Simulation summary

Within PET-MAD-S 1.6 (machine-learned potential), HfNbC2 (space group P4/mmm) ((100) biaxial strain, ε = +0.8%) is found to have an average volume per atom of 11.9 A^3/atom.
Within PBEsol, Ba2InSbO6 (space group R-3) is found to have an average volume per atom of 14.3 A^3/atom.